DFT results

rev-vdW-DF2 run on CH3CCH2N(CH3)CH3* dissociation to N(CH3)2* + CH3CCH2* on NiAl(100)-Al (remark: this method missed its lab check) finished: activation barrier from the adsorbed reactant = 0.77 eV
rev-vdW-DF2 run on amorphous SiO2 with a surface OH density of 4.1 nm⁻², band of the antisymmetric N-C stretch of CH3 bonded to N (mixed with the antisymmetric Si-O stretch of O bonded to two Si; the lower in wavenumber of 2 such; one mode per cell) at the reacting site after the step O-H* + SiMe2(NMe2)2 → O-SiMe(NMe2)2* + CH4, 1.5 nm² supercell (remark: such values missed their lab check in r2SCAN+rVV10; one small patch, and a learned potential made the glass; the product may have lower forms) finished: harmonic wavenumber = 1105 cm-1
HSE06 on r2SCAN geometries run on amorphous Ga-Zn-O with Ga:Zn = 1:1, O atom (bonded to 1 Ga and 2 Zn; 2.80 Å from the defect) at an O vacancy holding two H (charge 0; as two H on metals; the missing O was bonded to 1 Ga and 2 Zn; nearest metals Ga at 1.8 Å, Zn at 2.0 Å, Zn at 2.1 Å, Zn at 2.8 Å and Zn at 3.7 Å) (remark: such values missed their lab check; a learned potential made the glass) finished: quadrupole coupling C_Q of ¹⁷O = 5.30 MHz
HSE06 hybrid DFT run on an N vacancy with added F near the interface of SiO2 on the polar faces of GaN, 5.9 Å into the GaN from interface 2, the N face, (000-1), of GaN against SiO2 (remark: one site in one model; not checked against measurements) finished: binding energy (positive if bound) relative to a free F atom (charge +2 before and after) = 6.21 eV, binding energy (positive if bound) relative to a free F atom (charge +1 before and after) = 3.67 eV, binding energy (positive if bound) relative to a free F atom (charge 0 before and after) = 4.25 eV, binding energy (positive if bound) relative to a free F atom (Fermi level at mid-gap of GaN) = 5.00 eV, binding energy (positive if bound) relative to a free F atom (Fermi level at the CBM of GaN) = 4.15 eV
r2SCAN meta-GGA run on an N dangling bond (backed by two Si and one Ga) with added F near the interface of Si3N4 on the polar faces of Al0.25Ga0.75N, 1.1 Å into the amorphous Si3N4 from interface 1, the metal face, (0001), of Al0.25Ga0.75N against Si3N4 (remark: one site in one model; shallow levels aren't counted; a lower structure may be missing; the passivant doesn't stay bonded at the defect; the defect moves or rebonds away from this site; the carrier is trapped on other atoms nearby) finished: stable charge with the Fermi level at the VBM of Al0.25Ga0.75N = 1 e, stable charge with the Fermi level at the CBM of Al0.25Ga0.75N = -2 e
r2SCAN meta-GGA run on amorphous oxide with a metal composition of In:Ga:Zn = 3:1:2, O atom (bonded to 1 In, 1 Ga and 1 Zn; to 2 In, 1 Ga and 1 Zn without the defect; 3.42 Å from the defect) at an O vacancy with one H 2.1 Å away (charge -1; as H on metal; the missing O was bonded to 3 In; the metals nearest to the vacant site are In at 1.8 Å, In at 2.1 Å, In at 2.5 Å, In at 3.7 Å and In at 3.7 Å) (remark: such values missed their lab check; a learned potential made the glass; the structure isn't a minimum in HSE06; it may ionize in a larger cell; metals trap two of the electrons, and in HSE06 such forms are almost never as stable as charge +1; the sign means little, as η is near 1) finished: quadrupole coupling C_Q of ¹⁷O = -4.30 MHz, field-gradient asymmetry η = 0.94
r2SCAN+rVV10 run on Me2NH on bare Cu(110), intact molecule, surface coverage 0.93 nm^-2 finished: net Bader charge on the adsorbate = 0.07 e, work function change on adsorption = -0.89 eV
rev-vdW-DF2 run on Mo(110) with O occupying threefold hollows at half-monolayer coverage, (2×1), band of the antisymmetric N-H stretch of weakly hydrogen-bonded NH2 bonded to two Mo (one mode per cell) at the reacting site after the step NH3 → NH2* + H* (NH3 dissociates at a bond to H), 1.1 nm² supercell (remark: not checked against measurements; the product may have lower forms) finished: infrared intensity (per cell, field normal to the surface) = 0.8 km/mol